First-principles data

Compound  Space group  System  Method  Result
1T-TiS2  P-3m1  -  r²SCAN+D4  modulus of rigidity (G) 29 GPa; elastic modulus (E) 70 GPa
alpha-Ta5Si3  -  neutral Ta vacancy (V_Ta), Ta-rich chemical potentials  r2SCAN  formation energy 2.51 eV
tetragonal Ca2MgCdS4  P4/mmm  -  r²SCAN+rVV10  shallow-donor binding energy in the hydrogenic effective-mass approximation 4.1 meV; effective donor Bohr radius aD 65.4 angstrom; total (electronic + ionic) dielectric constant ε0 for screening of a point charge 26.8
orthorhombic RbPrF4  Pnma  -  r²SCAN+rVV10  cell volume per atom 16.1 Å3/atom
tetragonal Ba2SrTi2O7  I4/mmm  -  HSE06  calculated Eg 3.47 eV
rhombohedral CaTeF6  R3m  -  r²SCAN0  calculated Eg 7.64 eV
cubic NbIrZn2  F-43m  -  r2SCAN  E_f -0.36 eV atom⁻¹
orthorhombic Ga2P3N7  P21212  -  r2SCAN  cell volume per atom 10.6 Å3/atom
1T-HfS2  P-3m1  -  r²SCAN+rVV10  shallow-donor binding energy in the hydrogenic effective-mass approximation 43.8 meV; effective donor Bohr radius aD 8.4 angstrom; total (electronic + ionic) dielectric constant ε0 for screening of a point charge 20.4
2H-WTe2  P63/mmc  -  the study of doping limits (r²SCAN+rVV10, against HSE06's band edges)  Fermi-level limit for hole doping, measured upward from the top of the valence band -1.21 eV; n-type pinning energy below the CBM -0.69 eV
monoclinic Y5Ni2 (312)  C2/c  spin-unpolarized  r2SCAN  vacuum work function 3.08 eV
rhombohedral Li3InO3  R-3  -  an optimally tuned hybrid with spin-orbit coupling  calculated Eg 5.91 eV